[r2SCAN meta-GGA] Y4Si3 [I-43d], dilute Rh solute: enthalpy of solution of Rh substituting for Si = -0.47 eV, ΔH_sol(Rh on Si site) at saturation = 1.11 eV, volume change per Rh atom substituting for Si = -2.5 Å3